Simulation summary

| Compound | Case | Method | Remark | Mean optical permittivity |
|---|---|---|---|---|
| polar Pca2₁ phase of Hf$_{0.5}$Zr$_{0.5}$O$_{2}$ with 12.5 cat.% Y and compensating vacancies on 3.12% of O sites | (111) film at +2% biaxial strain, one quasi-random Hf14Zr14Y4O62 cell | r²SCAN+rVV10 | not checked against measurements; the polar phase is strongly distorted | 4.72 |
| Hf$_{0.5}$Zr$_{0.5}$O$_{2}$:Sn (18.8 cat%) in the monoclinic P21/c phase | stress-free, one quasi-random Hf13Zr13Sn6O64 cell | HSE | not checked against measurements | 4.34 |
| C-alloyed polar Pca2₁ HfO$_{2}$ with C on 3.12% of cation sites | stress-free, one quasi-random Hf31CO64 cell | GGA-PBEsol | not checked against measurements | 5.05 |
| tetragonal P42/nmc ZrO$_{2}$ with La and Ta substituting 6.25% and 6.25% of the cations, respectively | clamped to the polar phase's (001) plane at -2% biaxial strain, in its own lowest orientation, one quasi-random Zr28La2Ta2O64 cell | DFT-LDA | not checked against measurements | 5.58 |